Computed values

crystal, space group, case, method, remark, result, experimental value
Ti4Ta4CrMo, P-1, -, r²SCAN, -, electronic density of states near the Fermi level (within about 0.2 eV) 1.164 states/eV per atom, -
TiHf2SeS5, Cm, -, rev-vdW-DF2, doubtful, effective mass of electrons 0.72 mₑ, -
chalcopyrite magnesium silicon diphosphide, -, -, rSCAN, -, calculated Eg 1.6 eV, band gap 2.03 eV (chalcopyrite)
PtSnTiS6, P3m1, -, HSE06+D3(BJ), -, calculated minimum vertical band gap 0.962 eV, -
SnTiGe2Te2, P4mm, +2.4% uniaxial strain along [001], HSE06, -, lowest zone-centre optic mode frequency (negative when imaginary) 25.66 1/cm, -
Cu2ZnSnSe4, I-42m, -1% biaxial strain in the (110) plane, PBEsol, -, lowest zone-centre optic mode frequency (negative when imaginary) 54.13 1/cm, -
BiTiTe2, P-6m2, -, HSE06, -, lowest zone-centre optic mode frequency (negative when imaginary) 35.13 1/cm, -
Mg2Sc6CO, Fm-3m, -, SevenNet-0 (machine-learned potential), -, compression modulus 105 GPa, -
InAl3P3Sb, P3m1, -, LDA, without LO-TO splitting, highest phonon wavenumber at q = 0 (without LO–TO splitting) 448 1/cm, -
ZrScTe, P4/nmm, -, r²SCAN, -, electronic density of states near the Fermi level (within about 0.2 eV) 0.621 states/eV per atom; direction-averaged ωp 3.790 eV; ab-plane unscreened plasma frequency 4.276 eV; Drude plasma frequency for light polarized along c 2.555 eV; directionally averaged resistivity–mean free path product 16.43 10⁻¹⁶ Ω m²; ab-plane ρ × λ 13.86 10⁻¹⁶ Ω m², -
PbSnNb10, C2/m, -0.75% strain applied along the [100] axis, PET-OMAD-S (machine-learned potential), -, strain energy per atom 0.499 meV atom⁻¹; σ_uniaxial (tensile > 0) -1.137 GPa, -
MgSbS2Cl, C2/m, -, HSE06, -, crystallographic density Dx 3.533 g/cm³; avg. NN distance rNN 2.498 Å; length of lattice vector a 12.65 Å; unit-cell parameter b 3.758 Å; c-axis length 9.711 Å; cell angle beta (conventional cell) 89.89 degrees, -
Ga3V2Nb, C2/m, -, HISS, -, calculated Eg 0.0 eV, -
orthorhombic tridymite (silicon(IV) oxide), C222_1, +2% biaxial (100) strain at constant perpendicular cell length, PBEsol, -, strain energy per atom 3.644 meV atom⁻¹; mean in-plane stress σ∥ (positive = tensile) 1.889 GPa, -
HfAu2Zn, P4/mmm, -, PBEsol, -, formation energy from the elements -0.4 eV per atom, -
NaRuF6, R-3, +1% biaxial strain in the (0001) plane, PET-OMat-S (machine-learned potential), doubtful: it relaxed to a cell whose proportions differ from the given one's by over 8%, cell volume per atom 17 Å³ per atom, -